Computed values

Fe2RhCo [Cmmm], +1.5% biaxial strain in the (100) plane, other dimensions held
functional: PBEsol
density of states within about 0.2 eV of the Fermi level: 0.929 states/eV per atom
spin polarisation near the Fermi level: -66.89 %
largest spin moment on one atom: 2.936 μB
energy relative to the unstrained cell: 7.155 meV/atom
mean in-plane stress, positive in tension: 6.504 GPa

Pb2Pd3Ge [R-3m]
functional: PBE
density of states within about 0.2 eV of the Fermi level: 0.512 states/eV per atom

Mn2SSe [R-3m], +1.2% biaxial strain in the (11-20) plane
functional: PBEsol
remark: not the ground state
density of states within about 0.2 eV of the Fermi level: 0.602 states/eV per atom
mean Fermi velocity: 4.564 10⁵ m/s
spin polarisation near the Fermi level: -17.90 %
largest spin moment on one atom: 3.765 μB
energy relative to the unstrained cell: 1.697 meV/atom
mean in-plane stress, positive in tension: 1.420 GPa

ZrSnS2Se2, two-dimensional crystal
functional: PBEsol
density of states within about 0.2 eV of the Fermi level: 0.141 states/eV per atom

TaWC2 [P4/mmm]
functional: LDA
density of states within about 0.2 eV of the Fermi level: 0.411 states/eV per atom
mean Fermi velocity: 8.085 10⁵ m/s

IrOS [Cmmm]
functional: vdW-DF-C09
density of states within about 0.2 eV of the Fermi level: 0.565 states/eV per atom

Hf3RuN4 [R-3m], on the lattice of Hf3NbN4
functional: LDA
density of states within about 0.2 eV of the Fermi level: 0.225 states/eV per atom

A15 V3Sn [Pm-3n]
functional: LDA
density of states within about 0.2 eV of the Fermi level: 1.528 states/eV per atom